formula & space group & case & method & remark & result \\
\hline
RbSrSb & P4/nmm & no spin & r2SCAN meta-GGA & - & D$_{calc}$ 3.54 g/cm^3; cohesive energy of the solid 2.66 eV atom⁻¹ \\
CrNpO$_{6}$ & P4$_{2}$/m, tetragonal & - & r2SCAN+U & the magnetic order is undecided & max. atomic moment 0.78 Bohr magnetons; magnetisation μ$_{0M}$ 0.00 T; energy change from FM to the most stable non-FM ordering 0.0 meV per magnetic atom \\
Sr$_{2}$RuH$_{5}$ & P4/mmm, tetragonal & - & r2SCAN meta-GGA & - & first-step weight loss due to H$_{2}$ release 1.79 % \\
B4 Ni5 Zn1 & C2/m & - & DFT (PBE) & - & net spin moment 0.00 μB per atom \\
LaBi$_{2}$O$_{4}$Br & P4/mmm, tetragonal & - & HSE06 hybrid DFT & - & calculated electronic band gap 2.01 eV \\
tetragonal perovskite SrTcO$_{3}$ & - & - & r2SCAN meta-GGA & - & ΔE$_{f}$ -2.43 eV atom⁻¹ \\
Nd2Ru2Al2B & I4/mmm & - & DFT (PBE) & - & volume 19.7 Å^3/atom \\
Cs$_{2}$MgSn & Cmcm, orthorhombic & - & r2SCAN meta-GGA & - & ΔE$_{f}$ -0.22 eV atom⁻¹ \\
Ba$_{2}$RuH$_{6}$ & Fm$\bar{3}$m, cubic & - & r2SCAN meta-GGA & - & D$_{calc}$ 4.89 g/cm^3; decomposition energy (negative if stable) -191 meV atom⁻¹; cohesive energy of the solid 3.38 eV atom⁻¹ \\
TiNiSi & P-62m & - & r2SCAN meta-GGA & the magnetic order is undecided & net spin moment 0.05 μB per atom \\
KCrBr$_{2}$F$_{2}$ & P$\bar{6}$2m, hexagonal & - & r2SCAN+U & - & D$_{calc}$ 3.54 g/cm^3; decomposition energy (negative if stable) 19 meV atom⁻¹ \\
Li$_{4}$Ca$_{13}$Mg$_{2}$ & Immm, orthorhombic & - & a learned potential, which relaxed it where DFT didn't & - & MLFF-relaxed volume 36.36 Å^3/atom; energy of formation from structural optimisation using only a machine-learning force field 0.031 eV atom⁻¹; ΔE$_{hull}$ from MLFF-only structural relaxation 62 meV atom⁻¹ \\